compound & case & functional & remark & result \\
\hline
amorphous ZnSnO3 & interstitial Co, mean over sites & HSE06 & this method missed its lab check; a learned potential made the glass; only 3 of 6 sites gave a value & vertical level above valence band (charge +1 to +2) 1.39 eV; vertical level below conduction band (charge +1 to +2) 1.08 eV \\
amorphous Si2N2O & Ba on Si's site, mean over sites & HSE06 & this method missed its lab check in oxides; a learned potential made the glass; only 1 of 6 sites gave a value & vertical level above valence band (charge -2 to -1) 1.08 eV; vertical level below conduction band (charge -2 to -1) 3.54 eV \\